DFT-PBE predicts that CsBa₄Pt₄Au intermetallic [Cm, #8] has an energy of formation of -0.7 eV/atom. the learned potential PET-OMATPES gives the thorium uranium silicide ThUSi [P4/nmm, #129] a height above the crystal of the lowest other structure found, in a learned potential at its own relaxed structures of -26 meV per atom.